DFT results

[r2SCAN] HgMgO2 (#15), at 300 K: phononic part of the thermal conductivity for heat flow along the crystallographic a axis = 15 W/m·K, LTC along the b-axis = 10 W/m·K, κph ∥ c = 13 W/m·K
[r2SCAN] SrS2 (I4/mcm): average on-site force constant of Sr = 79 N/m, average on-site force constant of S = 122 N/m